Simulation summary

Cs3Mg2Cl7 (space group I4/mmm) by the RPA on the rivals' mixture (on r²SCAN's orbitals) -> energy relative to the competing phase assemblage in the random-phase approximation 2 meV/atom
K1 Sc1 Te3 Zn1 (space group No. 63) by the RPA on the rivals' mixture (on r²SCAN's orbitals) -> energy relative to the competing phase assemblage in the random-phase approximation 21 meV/atom
Bi1 Sc1 Zr2 (space group No. 63) by the RPA on the rivals' mixture (on r²SCAN's orbitals) -> energy relative to the competing phase assemblage in the random-phase approximation -22 meV/atom
As1 S5 Sc6 (space group No. 12) by the RPA on the rivals' mixture (on r²SCAN's orbitals) -> energy relative to the competing phase assemblage in the random-phase approximation 14 meV/atom
Sc5S7 (space group C2/m) by the RPA on the rivals' mixture (on r²SCAN's orbitals) -> energy relative to the competing phase assemblage in the random-phase approximation 43 meV/atom
TaMoN (space group P4/nmm) by the RPA on the rivals' mixture (on r²SCAN's orbitals) -> energy relative to the competing phase assemblage in the random-phase approximation 7 meV/atom